Simulation summary

## gaseous CH3CF2CH3, name: 2,2-difluoropropane
G0W0@ωB97X-D3(BJ)//ωB97X-D3(BJ) results
remark: not checked against measurements
electron binding energy of occupied level 9, numbered downward from the highest with degenerate levels taken together: 20.9 eV
electron binding energy of occupied level 10, numbered downward from the highest with degenerate levels taken together: 23.7 eV
electron binding energy of occupied level 11, numbered downward from the highest with degenerate levels taken together: 25.8 eV
electron binding energy of occupied level 12, numbered downward from the highest with degenerate levels taken together: 37.1 eV
electron binding energy of occupied level 13, numbered downward from the highest with degenerate levels taken together: 38.7 eV

## gaseous BBr2(SH), name: dibromo(sulfanyl)borane
G0W0@ωB97X-D3(BJ)//ωB97X-D3(BJ) results
remark: not checked against measurements
electron binding energy of occupied level 9, numbered downward from the highest with degenerate levels taken together: 23.5 eV
electron binding energy of occupied level 10, numbered downward from the highest with degenerate levels taken together: 24.3 eV
electron binding energy of occupied level 11, numbered downward from the highest with degenerate levels taken together: 25.5 eV

## gaseous PO(OMe), name: methoxooxophosphorus
G0W0@ωB97X-D3(BJ)//ωB97X-D3(BJ) results
remark: not checked against measurements
electron binding energy of occupied level 9, numbered downward from the highest with degenerate levels taken together: 23.8 eV
electron binding energy of occupied level 10, numbered downward from the highest with degenerate levels taken together: 30.6 eV
electron binding energy of occupied level 11, numbered downward from the highest with degenerate levels taken together: 32.9 eV

## gaseous H2SO4, name: sulfuric acid
G0W0@ωB97X-D3(BJ)//ωB97X-D3(BJ) results
remark: not checked against measurements
electron binding energy of occupied level 9, numbered downward from the highest with degenerate levels taken together: 21.1 eV
electron binding energy of occupied level 10, numbered downward from the highest with degenerate levels taken together: 23.0 eV
electron binding energy of occupied level 11, numbered downward from the highest with degenerate levels taken together: 32.5 eV
electron binding energy of occupied level 12, numbered downward from the highest with degenerate levels taken together: 33.2 eV
electron binding energy of occupied level 13, numbered downward from the highest with degenerate levels taken together: 34.0 eV
electron binding energy of occupied level 14, numbered downward from the highest with degenerate levels taken together: 37.0 eV